First-principles data

Compound & Case & Theory & Remark & Shortest C(adsorbate)-Ga(surface) bond length [Å] & Shortest O(adsorbate)-Ga(surface) bond length [Å] & Shortest C(adsorbate)-O(surface) bond length [Å] & Shortest H···O hydrogen-bond distance in O-H···O, adsorbate as donor [Å] & Largest-magnitude change in C-C bond length on adsorption (signed) [Å] & Maximum adsorption-induced C–O bond length change [Å] \\
\hline
acetylacetone (enol) adsorbed on bare β-Ga2O3(010) & adsorbed as the whole molecule, 0.73 per square nanometre & r²SCAN+rVV10 & the surface is metastable, as it has a lower form; at best metastable, as a reacted form is lower in r2SCAN+rVV10; a bond of the surface opens & 2.06 & 1.88 & 1.42 & 1.91 & 0.186 & 0.082 \\